InGaPAs (Cm, #8), -3% biaxial strain in the (001) plane / PBE / maximum distance from In to its first-shell neighbors: 2.659 angstrom / strain perpendicular to the (001) plane: 2.377 %
In₂GaSe₂S (Cm, #8), +1.6% biaxial strain in the (100) plane / PBE+D3(BJ) / maximum distance from In to its first-shell neighbors: 2.772 angstrom / strain perpendicular to the (100) plane: -1.006 %
InAg7O4 (C2/m), at 5 GPa / PBE / maximum distance from In to its first-shell neighbors: 2.238 angstrom / relative volume variation: -8.947 %
AgIn (Pm, #6), -1.6% biaxial strain in the (001) plane / r2SCAN / maximum distance from In to its first-shell neighbors: 4.069 angstrom / strain perpendicular to the (001) plane: 2.205 %
In3AlSb2As2 (C2), +1.6% biaxial strain in the (100) plane / r2SCAN / maximum distance from In to its first-shell neighbors: 2.848 angstrom / strain perpendicular to the (100) plane: -1.704 %
InGaS₃ (C2/m, #12), +0.5% biaxial strain in the (001) plane / r2SCAN / maximum distance from In to its first-shell neighbors: 2.878 angstrom / strain perpendicular to the (001) plane: -0.277 %
Y₉Sc₂InN₁₂ (C2/m, #12), +2% uniaxial strain along [001] / PBE / maximum distance from In to its first-shell neighbors: 2.455 angstrom / ⟨ε_⊥⟩: -0.371 %
In₂GeSiO₇ (Cm, #8), -2.25% biaxial strain in the (001) plane / PBEsol / maximum distance from In to its first-shell neighbors: 2.271 angstrom / strain perpendicular to the (001) plane: 2.327 %
InAl₂N₃ (Cmc2₁, #36), +0.75% uniaxial strain along [001] / r2SCAN / maximum distance from In to its first-shell neighbors: 2.158 angstrom / ⟨ε_⊥⟩: -0.163 %
Sc₄In₃YN₈ (Pm, #6), -0.8% biaxial strain in the (001) plane / r2SCAN / maximum distance from In to its first-shell neighbors: 2.363 angstrom / strain perpendicular to the (001) plane: 0.403 %
In₄As₃Sb (Cm, #8), +1.6% uniaxial strain along [100] / PBEsol / maximum distance from In to its first-shell neighbors: 2.826 angstrom / ⟨ε_⊥⟩: -0.391 %
In₂Ga₃Al₃N₈ (Cm, #8), +1.5% uniaxial strain along [001] / PBE / maximum distance from In to its first-shell neighbors: 2.162 angstrom / ⟨ε_⊥⟩: -0.389 %